Computed values

1. H-terminated Si(100)-(2×1) (one H per dimer atom), surface Si atom (bonded to 3 Si, and to O of the adsorbate; level with the adsorbate-free surface's top heavy atom) beside reacted benzaldehyde (turned into C7H7O (with H from the slab, on Si)), coverage 0.85 per nm²: r2SCAN ΔSCF on r2SCAN+rVV10 geometries (remark: its lab check passed, but had no case like this; other products may be lower) BE(Si 2p3/2) relative to E_vac of the surface prior to adsorption (single-line experimental calibration) 104.71 eV, Si 2p3/2 relative binding energy (substrate line set to zero) 0.86 eV, initial-state term of ΔEB(Si 2p3/2) relative to the substrate line 0.51 eV, ΔBE_final(Si 2p3/2) vs. substrate peak 0.35 eV
2. α-cristobalite SiO2(101) with 2.4 OSiMe3 and 2.4 OH per nm², surface Si atom (bonded to O and 2 C, and to O of the adsorbate; 1.3 Å below the adsorbate-free surface's top heavy atom) beside reacted H2O2 (split into CH4O (with CH3 from the slab, with no bond to the surface) and OH (on Si)), coverage 0.61 per nm²: HSE06 ΔSCF on r2SCAN+rVV10 geometries (remark: its lab check passed, but had no case like this; one of several forms of this termination; other products may be lower) BE(Si 2p3/2) relative to E_vac of the surface prior to adsorption (single-line experimental calibration) 105.93 eV, Si 2p3/2 relative binding energy (substrate line set to zero) -1.93 eV